Calculated properties

The (201) surface plane of Ta<sub>2</sub>VB<sub>2</sub> (#127) was studied in DFT-r2SCAN, where its surface energy equals 3.4 J/m2.

La<sub>2</sub>ZnO<sub>4</sub> (#62) was studied in r²SCAN+D4, where its volume equals 17 A^3/atom.

Within RPA, on RPBE's structures, the (111) surface plane of PmAg<sub>4</sub>Cd (#216) is found to have a RPA adsorption energy of CO of -0.71 eV.

ZrFe<sub>4</sub>Si<sub>2</sub> (#136) (no spin) was studied in DFT-r2SCAN, where its computed E<sub>gap</sub> equals 0.0 eV.